Simulation summary

r2SCAN+D4 run on MgCd3Zn2O6 [R3], neutral O vacancy (site 4 of 4), 24-atom cell, from the pure elements finished: formation enthalpy = 2.89 eV